Calculated properties

Formula, Symmetry, System, Functional, "avg. 1NN radial relaxation around the defect (+ outward, − inward) [Å]", Largest atomic shift in the host crystal [Å]
MgCd4HgTe6, "Cm, monoclinic", "neutral tellurium monovacancy (V_Te) (site 6 of 6), supercell of 36 atoms", r²SCAN, -0.205, 2.183